DFT results

Sn$_3$P$_4$ (space group P$\bar{4}$3m); OFR2; CBM effective mass 0.32 m_0
YAlCO (space group R$\bar{3}$m), under uniaxial strain of -0.8% in the [11$\bar{2}$0] direction; PBEsol (remark: doubtful); CBM effective mass 0.37 m_0